Calculated properties

Q: What does r²SCAN give for the (10-14) surface plane of KLuO2 in R-3m?
A: The surface formation energy is 0.70 J/m2.

Q: What does r2SCAN+rVV10 give for YBiTe in P4/nmm?
A: The mass density is 7.95 g/cc, the decomposition energy ΔE_d (compound minus competing phases) is -9 meV atom⁻¹, the E_coh is 4.32 eV/atom and the DOS at E_F is 0.14 per eV per atom.